Calculated properties

Formula & Space group & System & Theory & Remark & Result \\
\hline
Si–N bond cleavage in Si(NHSiH$_3$)$_2$F-NHSiH$_3$ (a silicon nitride cluster model) by OH⁻ with N(CH$_3$)$_4$⁺ in aqueous solution & - & 3 further explicit waters, etchant at 1 mol/L, its parts already together, associative path & B3LYP-D4/C-PCM & this method missed its lab check; ωB97M-V's Si-N barriers are far below those from measured etch rates & increase in Gibbs energy at 25 °C across the pair of points setting the barrier in ωB97M-V 33.1 kJ mol⁻¹ \\
AlHF adsorbed on the Rh(111) surface & - & - & rev-vdW-DF2 & a bond is so stretched that an adsorbate may be little more than its pieces & adsorbate net charge from Bader charge analysis 1.04 e; ΔΦ upon adsorption (1 adsorbate per 1.01 nm²) 0.41 eV; largest harmonic frequency of the adsorbed species 1868 cm^-1 \\
underdense amorphous InGaZnO$_4$ of density 5.53 g/cm³ & - & In atom (neighbours O at 2.05, 2.09, 2.10, 2.16 and 2.20 Å; nearest metal Ga at 3.00 Å; 4.78 Å from the defect) at an O vacancy holding one H (charge 0; as H on metal; the missing O was bonded to 3 In and 1 Zn; nearest metals In at 1.8 Å, Zn at 2.2 Å, In at 2.5 Å, In at 2.7 Å and In at 2.8 Å) & LAK on r2SCAN geometries & not checked against measurements; a learned potential made the glass; it may ionize in a larger cell; the isotropic part lacks core polarization; this form is never the stable one in HSE06 & Fermi contact term for ¹¹⁵In 42.9 MHz; principal ¹¹⁵In hyperfine coupling constant of least magnitude 42.2 MHz; intermediate-magnitude principal value of the ¹¹⁵In hyperfine tensor 42.5 MHz; largest-magnitude principal value of the ¹¹⁵In hyperfine tensor 43.9 MHz \\
Ge (Fd-3m) with Al on 1.56% of the Ge sites (6.8×10²⁰ cm⁻³) & - & periodic array of neutral dopants, at the undoped r2SCAN lattice, no spin-orbit coupling, conduction band edge taken at L & DFT-r2SCAN & not checked against measurements & E$_V$ − E$_F$ 0.317 eV; E$_C$ − E$_F$ 0.758 eV \\
gas-phase reaction SiH3N(CH3)2 → SiH3NCH3 + CH3 & - & - & ωB97M-V//PBE0-D3(BJ) & not checked against measurements & molar enthalpy of reaction at 298 K 355.2 kJ mol⁻¹ \\
free pair of neutral zirconium and osmium atoms & - & lowest electronic state found, head-on collision, by centre-of-mass energy & scalar-relativistic PBE0 & not checked against measurements & minimum interatomic separation R$_{min}$ in a collision at 300 eV 0.941 Å; minimum interatomic separation R$_{min}$ in a collision at 1000 eV 0.710 Å; minimum interatomic separation R$_{min}$ in a collision at 3000 eV 0.522 Å \\
dissociative (e,2e) reaction of gas-phase SiHFBrI leading to neutral SiHBrI and the F⁺ ion & - & - & CCSD(T)//ωB97X-D3(BJ) & not checked against measurements & thermochemical threshold at 0 K 23.76 eV \\
gas-phase reaction Zn(NEt2)2 + H2O → Zn(NEt2)(OH) + HNEt2 & - & - & transition-state theory on PBE0-D3(BJ) & not checked against measurements; the saddle lies below the separated products; the reactants first form a complex; the barrier from the reactants' complex may be much higher & log10 of the rate per molecule in s⁻¹ at a co-reactant partial pressure of 100 Pa and 200 °C 5.1; log10 of the rate per molecule in s⁻¹ at a co-reactant partial pressure of 100 Pa and 300 °C 4.6; log10 of the rate per molecule in s⁻¹ at a co-reactant partial pressure of 100 Pa and 400 °C 4.4 \\
the reaction Al(CH3)2* + CuCl* → Al(CH3)2Cl* + Cu* on Al-terminated θ-CuAl2(001) & - & - & harmonic transition-state theory on r2SCAN+rVV10//rev-vdW-DF2 & the same calculation in rev-vdW-DF2 missed its lab check on barriers; the surface itself rearranges; the saddle is only one stage's, and another may be higher; DFT didn't follow the whole path & log10 of the reverse rate constant in s⁻¹ at 300 °C, per site at unit coverages 8.6 \\
methyl-terminated amorphous SiO$_2$ with residual OH (2.8 Si-CH$_3$ and 1.4 OH per nm²), a model of SiOCH & - & reaction Ru(tmm)(CO)3 → Ru(tmm)(CO)2* + CO (Ru(tmm)(CO)3 = tricarbonyl(trimethylenemethane)ruthenium) at a full inhibitor layer of octylphosphonic acid (bound by OctPO3H2 + OH* → PC8H18O3* + H2O; 0.7 per nm²), 1.45 nm² cell & r2SCAN+rVV10 & not checked against measurements; a spectator ligand has slipped on or left its metal; from a constrained structure, not a true saddle; one patch of a glass that a learned potential made; the constraint may raise the top; the slab may have a lower form; the true top may be higher & TS energy relative to separated reactants 1.79 eV; surface reaction barrier starting from the adsorbed state 2.42 eV; inhibitor-induced shift in transition-state energy (inhibited minus uninhibited surface, each at its best site) 0.59 eV \\
the reaction SiCl4* → SiCl3* + Cl* on Si-terminated NbSi2(10-12) & - & - & optB88-vdW//rev-vdW-DF2 & the same calculation in rev-vdW-DF2 missed its lab check & barrier height from the adsorbed reactant to the transition state 0.50 eV; transition-state energy relative to the gas-phase reactant -0.02 eV \\
Ru(MeCp)2/purge/N$_2$O/purge thermal ALD process for Ru on Ru(0001) & - & doses: 10 Pa for 2 s then 100 Pa for 10 s, with 5 s purges & a mean-field microkinetic model on RPBE//rev-vdW-DF2 (worse than guessing on published processes) & this model missed its lab check; the model has no sink for the precursor's carbon, so any that stays limits growth; no growth of Ru; that may be false, as this functional puts deposition too far uphill & net GPC (Ru, 100 °C) 0.00 atoms/nm²; net GPC (Ru, 200 °C) 0.00 atoms/nm²; net GPC (Ru, 300 °C) 0.00 atoms/nm²; net GPC (Ru, 400 °C) -0.013 atoms/nm² \\
an isolated pair of neutral Ne and Os atoms & - & lowest electronic state found, head-on collision, by centre-of-mass energy & scalar-relativistic CCSD(T) & not checked against measurements & minimum interatomic separation R$_{min}$ in a collision at 300 eV 0.725 Å \\
gaseous AlF3 & - & name: aluminium trifluoride & CCSD(T)//ωB97X-D3(BJ) & not checked against measurements & electron affinity (vertical) 0.13 eV; adiabatic electron affinity (AEA) 0.92 eV; first VDE of the corresponding monoanion 2.10 eV \\
cubic MgO & Fm-3m & cleavage on the (210) plane, cut between atomic planes 0.94 Å apart, with Mg and O outermost on both sides, reconstructed in a cell of 4.20 × 9.38 Å & r2SCAN+rVV10 on r2SCAN geometries & not checked against measurements & relaxed cleavage energy (sum over both faces, most stable structure found in r2SCAN) 3.66 J/m^2 \\
Si4O5N2 on Si(001) & - & Si dangling bond (backed by three Si, a model of the Pb1 centre) with P in place of the Si near the interface, 1.1 Å into the Si from interface 2 & DFT-HSE06 & one site in one model; one charge is only metastable; this method missed its lab check & thermodynamic charge-state transition energy (+2/+1) from the top of the silicon valence band -0.45 eV; thermodynamic charge-state transition energy (+2/0) from the top of the silicon valence band -0.76 eV; thermodynamic charge-state transition energy (+1/0) from the top of the silicon valence band -1.08 eV \\
gaseous AlHEt & - & name: ethylhydridoaluminium & ωB97M-V//ωB97X-D3(BJ) & - & Al(3p) character of the attached electron's orbital at the anion's equilibrium geometry 47 %; Al(3s) character of the attached electron's orbital at the anion's equilibrium geometry 30 %; H(1s) character of the attached electron's orbital at the anion's equilibrium geometry 8 %; C(2p) character of the attached electron's orbital at the anion's equilibrium geometry 7 %; fraction of the relaxed anion's excess-electron orbital outside the occupied free-atom shells 6 %; √⟨r²⟩ of the excess-electron orbital at the anion's equilibrium structure 2.1 Å \\
3C-SiC & F-43m & Ba substitutional on Si, charge +2, 4 unpaired electrons, no free-carrier scattering, 1e20 defects/cm³ & HSE06 (partly with r2SCAN force constants) + T-matrix and Boltzmann transport & the same calculation in r2SCAN missed its lab check on dopants that give free carriers; the defect's scattering is probably a little low; leaves out scattering by the defect's spin or reorientation; may not be converged in the phonon mesh & k$_L$ (T = 300 K, boundary scattering length 20 nm) 30.0 W/(m·K); k$_L$ (T = 300 K, boundary scattering length 100 nm) 65.2 W/(m·K); k$_L$ (T = 300 K, boundary scattering length 1000 nm) 102 W/(m·K) \\
antipolar o-Hf$_{0.5}$Zr$_{0.5}$O$_2$ (100) film (Pbca, freestanding, 6 cation layers thick) & - & indexed on a 10.0 × 5.2 × 5.1 Å cell, Hf and Zr in alternate planes, with 4 H2O taken up on each face per 27 Å² cell & r2SCAN+rVV10 & not checked against measurements & out-of-plane distance between metal-ion layers 1 and 2, numbered from each free surface and averaged over the two 2.307 Å; out-of-plane distance between metal-ion layers 2 and 3, numbered from each free surface and averaged over the two 2.697 Å; out-of-plane distance between metal-ion layers 3 and 4, numbered from each free surface and averaged over the two 2.314 Å \\
W(110) (clean surface) & - & reaction HfCp(NMe2)3 → Hf(C5H5)(NMe2)2* + NMe2* (HfCp(NMe2)3 = (cyclopentadienyl)tris(dimethylamido)hafnium) at a full inhibitor layer of butylphosphonic acid (bound by BuPO3H2 → PC4H10O3* + ½ H2; 5.4 per nm²), less one molecule per cell,, 1.48 nm² cell, gas at 10 Pa & transition-state theory on r2SCAN+rVV10 & not checked against measurements; a surface atom is drawn up, over an unknown barrier; from a constrained structure, not a true saddle; the final products' energy is unknown; the inhibitors move aside, over an unknown barrier; the reference layer relaxed to a lower form; with estimated vibrations & base-10 logarithm of the per-site net rate in s⁻¹ at 150 °C, assuming no competing reactions -119.0; base-10 logarithm of the per-site net rate in s⁻¹ at 250 °C, assuming no competing reactions -97.6; base-10 logarithm of the per-site net rate in s⁻¹ at 350 °C, assuming no competing reactions -83.1 \\
reaction SO$_2$Br$_2$(g) + e⁻ → SO$_2$Br⁺(g, rearranged) + Br⁻(g) + e⁻ & - & - & CCSD(T)//ωB97X-D3(BJ) & not checked against measurements & thermochemical threshold at 0 K 8.21 eV \\
H interstitial in an amorphous Ga-Zn mixed oxide (Ga:Zn = 1:1 by moles of metal) & - & - & HISS + transition-state theory with r2SCAN prefactors & a learned potential made the glass; the activation energy is too high, to judge by measurements & standard deviation over samples of the activation energy of the defect's diffusivity at charge +1, 100 to 400 °C 0.17 eV \\
fluorite-type CoSi$_2$ & Fm-3m & C substitutional on Si & DFT-PBEsol & it may have changed its form; not checked against measurements & change in defect formation energy at -2% biaxial strain in the (001) plane -197 meV \\
thermal ALD of NiSi on Ni/Si-terminated NiSi(111) from Ni(iPr-amd)2, then Si2H6 & - & doses: 10 Pa for 2 s then 100 Pa for 10 s, with 5 s purges, iPr-amd: N,N'-diisopropylacetamidinate & a mean-field microkinetic model on rev-vdW-DF2 (worse than guessing on published processes) & this model missed its lab check; growth from the precursor alone may be false; the precursor already loosens a ligand as it lands; the model has no sink for the precursor's carbon, so any that stays limits growth; no growth of NiSi, with solid SiC favoured; that may be false, as this functional puts deposition too far uphill; not yet steady & net GPC (Ni, 100 °C) 0.0060 atoms/nm²; net GPC (Si, 100 °C) 0.012 atoms/nm²; net GPC (Ni, 300 °C) 0.00 atoms/nm²; net GPC (Si, 300 °C) 0.0059 atoms/nm² \\
MoOBr adsorbed on the Mo(321) surface & - & - & rev-vdW-DF2 & this method missed its lab check on binding energies; some starts fell apart, so it may be short-lived & harmonic ΔG$_{ads}$ at 200 °C, 10 Pa -5.61 eV; harmonic ΔG$_{ads}$ at 300 °C, 10 Pa -5.31 eV; harmonic ΔG$_{ads}$ at 400 °C, 10 Pa -5.02 eV \\
H$_2$S at the mono-H-terminated Si(111) surface, one H per topmost Si & - & coverage 0.87 per nm², intact & r2SCAN+rVV10 & not checked against measurements & adsorbate binding energy E$_b$ (more negative = stronger binding) -0.12 eV \\
cubic RuAl & Pm-3m & free-standing 0.57 nm diameter [110] nanowire, 8 atoms per repeat, as Al4Ru4 & DFT-r2SCAN & - & fractional coordination loss 1 − ⟨Z⟩/Z$_{bulk}$ of the ideal cut (neighbors within 3.1 Å) 46 %; ratio of undercoordinated to total atoms N$_{uc}$/N$_{tot}$ for the ideal bulk truncation 100 % \\
gas-phase dissociative ionization e⁻ + GaMe(OAc) → Ga(OAc)⁺ + CH3 + 2 e⁻ & - & - & B2GP-PLYP-D3(BJ)//ωB97X-D3(BJ) & not checked against measurements & thermochemical threshold at 0 K 9.93 eV \\
the gas-phase dissociative ionization e⁻ + AlCl2(NEtMe) → AlCl2 + NEtMe⁺ (rearranged) + 2 e⁻ & - & - & PBE0-D3(BJ)//ωB97X-D3(BJ) & not checked against measurements & thermochemical threshold at 0 K 9.02 eV \\
dissociative electron capture by gaseous HfCl$_2$(NH$_3$) to give HfCl(NH$_3$)⁻ and atomic chlorine & - & - & B2GP-PLYP-D3(BJ)//ωB97X-D3(BJ) & not checked against measurements; a ground state's spin is unsure & thermochemical threshold at 0 K 4.70 eV \\
amorphous In-Ga oxide (In:Ga = 2:1) & - & O atom (bonded to 2 In and 1 Ga at 1.86 to 2.13 Å) (the lower in coupling of 2 such), defect-free, quenched sample 1 & DFT-r2SCAN & such values missed their lab check; a learned potential made the glass & ¹⁷O QCC (C_Q) 4.57 MHz; electric field gradient asymmetry parameter 0.40 \\
the transition state of the gas-phase protolysis BF3 + HCl → BClF2 + HF & - & singlet path & ωB97X-D3(BJ) & - & imaginary frequency ν‡ (absolute value) 934 cm^-1; sum of Hirshfeld charges on the atoms of the first reactant -0.11 e \\